Calculated properties

YRu2Zn2C (P4/mmm), neutral Y vacancy, 24-atom cell; HSE12s; DOS within ~0.4 eV of EF 0.346 states/eV per atom
wolframite InTaO₄ (P2/c, monoclinic), substitutional Ge impurity at the Ta site (GeTa), 1 out of 4; MS-B86bl (remark: doubtful: it includes the strain energy of another functional's geometry); substitution energy 6.62 eV